DFT results

rVV10 gives trigonal ordered WS$_{0.75}$Se$_{1.25}$ (space group P3m1) a calculated bandgap of 0.45 eV.
r²SCAN predicts that tetragonal ordered CdS$_{0.4}$Se$_{0.6}$ (space group I$\bar{4}$m2) has a calculated smallest valence-to-conduction band gap at the same k-point of 1.184 eV.